Task: estimate the HSE06-D3//r2SCAN+rVV10 result for ZnEt2 adsorbed on bare β-Ga2O3(010) (coverage 0.73 per nm², reacted: split into ZnC2H5 (on Ga and O) and C2H5 (on Ga), 1 Zn-C bond opened) (remark: not checked against measurements; the surface is metastable, as it has a lower form; other products may be lower).
Answer: adsorption energy with surface reaction, referenced to the gas-phase molecule (exothermic negative) -3.27 eV